Computed values

At the PBE+D3(BJ) level, TiSnF₈ (No. 65) shows an average bond length from Ti to its 6 closest atoms of 1.902 Å.
According to GGA-PBEsol, HfTiZr₃N₅ (No. 44) has an average bond length from Ti to its 6 closest atoms of 2.202 Å.